Simulation summary

compound  space group  system  functional  remark  result
C2NbV  P-6m2  -  RPBE  -  density of states within about 0.2 eV of the Fermi level 0.746 states/eV per atom; mean Fermi velocity 2.999 10⁵ m/s; spin polarisation near the Fermi level 4.79 %; largest spin moment on one atom 0.396 μB
rock-salt InSe  Fm-3m  (110) surface, 6.3 Å film  LDA  doubtful  density of states within about 0.2 eV of the Fermi level 0.407 states/eV per atom
AgCoSi4  R-3m  (11-20) facet, 5.7 Å thick  PBEsol  -  density of states within about 0.2 eV of the Fermi level 0.443 states/eV per atom
CrGeMoSi  P21  (001) facet, 14.5 Å thick  PBE  doubtful  density of states within about 0.2 eV of the Fermi level 0.667 states/eV per atom
Ta2Nb3N5  Amm2  -  WC  -  density of states within about 0.2 eV of the Fermi level 0.076 states/eV per atom
GeIrPtSi  Pmn21  (100) facet, 3.6 Å thick  PBEsol  -  density of states within about 0.2 eV of the Fermi level 0.476 states/eV per atom
Al2CNTi4  P-3m1  -  PBE  -  density of states within about 0.2 eV of the Fermi level 0.455 states/eV per atom
MnP-type nickel germanide  -  (001) facet, 8.6 Å thick  PBEsol  doubtful  density of states within about 0.2 eV of the Fermi level 0.488 states/eV per atom
CNV2  P4/mmm  (110) facet, 8.3 Å thick  LDA  -  density of states within about 0.2 eV of the Fermi level 0.768 states/eV per atom
FeNiPt2  Pmmm  (110) facet, 4.3 Å thick  PBEsol  -  density of states within about 0.2 eV of the Fermi level 1.212 states/eV per atom; spin polarisation near the Fermi level -40.98 %; largest spin moment on one atom 3.143 μB
permingeatite (Cu3SbSe4)  -  -  WC  -  density of states within about 0.2 eV of the Fermi level 0.310 states/eV per atom
CdLi2Mg  Fm-3m  -  PBE  -  density of states within about 0.2 eV of the Fermi level 0.366 states/eV per atom; mean Fermi velocity 9.675 10⁵ m/s
millerite (nickel(II) sulfide)  R3m  -  PBEsol  -  density of states within about 0.2 eV of the Fermi level 0.470 states/eV per atom
In2PSb  -  (11-20)-oriented slab, thickness t ≈ 8 Å (ordered-cell indices), As substitution at the outermost P sites  PBE  doubtful  density of states within about 0.2 eV of the Fermi level 0.448 states/eV per atom
NaGa4  -  (100) film, about 8 Å thick  r2SCAN  doubtful  density of states within about 0.2 eV of the Fermi level 0.367 states/eV per atom
C2TaV  P4/mmm  (110) facet, 4.4 Å thick  PBE  -  density of states within about 0.2 eV of the Fermi level 0.500 states/eV per atom
LaAu  Pm-3m  (110) surface, 5.3 Å film  PBEsol  -  density of states within about 0.2 eV of the Fermi level 1.161 states/eV per atom
PbTi3  P63/mmc  (0001) surface, 7.0 Å film  PBE  -  density of states within about 0.2 eV of the Fermi level 1.981 states/eV per atom
Si4TaW  C2/m  (100) facet, 4.0 Å thick  r2SCAN  -  density of states within about 0.2 eV of the Fermi level 0.693 states/eV per atom
CoSiTi  Pnma  (001) facet, 6.9 Å thick  rev-vdW-DF2  -  density of states within about 0.2 eV of the Fermi level 1.155 states/eV per atom
L12 Fe3Ni  Pm-3m  (111) facet, 6.0 Å thick  PBE  -  density of states within about 0.2 eV of the Fermi level 1.141 states/eV per atom; spin polarisation near the Fermi level -50.71 %; largest spin moment on one atom 2.676 μB
NiRuTa4  I422  -  PBE  -  density of states within about 0.2 eV of the Fermi level 0.794 states/eV per atom
Mo2S4Se2V  Cm  2D sheet, 1-layer  PBE+D3(BJ)  -  density of states within about 0.2 eV of the Fermi level 0.514 states/eV per atom
Mo2ReS3Se3  Cm  2D sheet, 2L  PBE+D3(BJ)  doubtful: the cell may not be fully relaxed  density of states within about 0.2 eV of the Fermi level 0.497 states/eV per atom
PTaC2  R3m  (11-20) surface, 15.2 Å film  rev-vdW-DF2  doubtful: the cells may differ in a second way, such as a distortion that only some of them made, so their differences needn't come from the stated change  density of states within about 0.2 eV of the Fermi level 0.487 states/eV per atom
Al3Ni2Ru  Cmmm  (100) facet, 4.0 Å thick  PBEsol  -  density of states within about 0.2 eV of the Fermi level 0.737 states/eV per atom
VW3  Cmmm  (010) facet, 8.9 Å thick  PBEsol  -  density of states within about 0.2 eV of the Fermi level 0.783 states/eV per atom
hafnium carbide (HfC)  -  (110)-oriented slab, around 10 Å in thickness  PBEsol  -  density of states within about 0.2 eV of the Fermi level 0.307 states/eV per atom
CdI2-type iron(II) bromide  -  2D sheet, 2L  PBE  -  density of states within about 0.2 eV of the Fermi level 1.056 states/eV per atom; spin polarisation near the Fermi level -100 %; largest spin moment on one atom 3.363 μB
calcium diazenide (CaN2)  -  (100)-oriented slab, around 9 Å in thickness  PBE+D3  -  density of states within about 0.2 eV of the Fermi level 0.598 states/eV per atom
Cl2YZr  R3m  2D sheet, 2L  r²SCAN+D3(BJ)  -  density of states within about 0.2 eV of the Fermi level 0.778 states/eV per atom
AuAg3  P63/mmc  (0001) surface, 4.8 Å film  PW91  doubtful  density of states within about 0.2 eV of the Fermi level 0.275 states/eV per atom